DFT results

## dimerized Ge(100)-(2×1) with one terminal Ge-H bond per dimer atom, etch step (*Ge)2(*GeH)GeH + H2O(g) → (*Ge)2GeH(OH) + *GeH2 (H2O breaking the Ge-Ge dimer bond), 1.28 nm² cell
rev-vdW-DF2//r²SCAN+rVV10 results
remark: r2SCAN+rVV10 missed its lab check on barriers
activation energy Ea with respect to the adsorbed reactant state: 1.21 eV
effective activation energy Ea,eff (greatest rise from any state to any later state): 1.21 eV

## OH-terminated α-cristobalite SiO2(101) with 4.9 OH nm⁻² as single silanols, reaction Zr-O-H* + SiH3(NiPr2) → Zr-O-SiH3* + HNiPr2 (next cycle's ligand exchange; following O-H* + ZrCl4 → O-ZrCl3* + HCl and then O-ZrCl3* + H2O → O-ZrCl2(OH)* + HCl and then O-ZrCl2(OH)* + H2O → O-ZrCl(OH)2* + HCl and then O-ZrCl(OH)2* + H2O → O-Zr(OH)3* + HCl; the grafted Zr is bonded to one O and one OH of the surface), 1.63 nm² cell
HSE06-D3(BJ)//r²SCAN+rVV10 with a ωB97M-V cluster correction results
remark: r2SCAN+rVV10 missed its lab check on barriers; a higher saddle may lie on the way
activation energy barrier relative to an intermediate state: 0.43 eV
transition-state energy relative to the separated reactants: -0.80 eV